gaseous NiCp(allyl), name: (allyl)(cyclopentadienyl)nickel
functional: ωB97X-D3(BJ)
shortest Ni-C distance (center to ligand): 1.939 Å
longest Ni-C distance (center to ligand): 2.182 Å
Cp-Ni-allyl angle: 175 degrees

gaseous Ni(C2H4)(CO)3, name: tricarbonyl(ethylene)nickel
functional: ωB97X-D3(BJ)
shortest Ni-C distance (center to ligand): 1.815 Å
longest Ni-C distance (center to ligand): 2.142 Å
C-Ni-C angle: 110 degrees
smallest C-Ni-C2H4 angle: 106 degrees
largest C-Ni-C2H4 angle: 111 degrees

gaseous Ni(CO)2(NCMe)⁺, doublet, cation of: (acetonitrile)dicarbonylnickel
functional: ωB97X-D3(BJ)
shortest Ni-C distance (center to ligand): 1.916 Å
longest Ni-C distance (center to ligand): 1.943 Å
Ni-N distance: 1.942 Å
C-Ni-C angle: 102 degrees
smallest C-Ni-N angle: 107 degrees
largest C-Ni-N angle: 151 degrees

gaseous NiCpH⁻, doublet, anion of: (cyclopentadienyl)hydridonickel
functional: ωB97X-D3(BJ)
shortest Ni-C distance (center to ligand): 2.134 Å
longest Ni-C distance (center to ligand): 2.528 Å
Ni-H distance (center to ligand): 1.582 Å
Cp-Ni-H angle: 158 degrees

gaseous Ni(EtCp)F, name: (ethylcyclopentadienyl)fluoronickel
functional: ωB97X-D3(BJ)
shortest Ni-C distance (center to ligand): 2.147 Å
longest Ni-C distance (center to ligand): 2.162 Å
Ni-F distance: 1.766 Å
EtCp-Ni-F angle: 169 degrees